DFT results

compound	system	functional	remark	phonon frequency (below which 50% of the heat is carried) [THz]	phonon mean free path (below which 50% of the heat is carried) [nm]
beta-SiC	B_i, charge state +1, free-carrier scattering neglected, defect concentration 1 × 10²⁰ cm⁻³, T = 300 K, RTA	HSE06 (partly with r²SCAN force constants) + T-matrix and Boltzmann transport	the same calculation in r2SCAN missed its lab check on dopants that give free carriers; the defect's scattering is probably a little low; may not be converged in the phonon mesh; from a small supercell, whose images affect the defect strongly	3.6	1100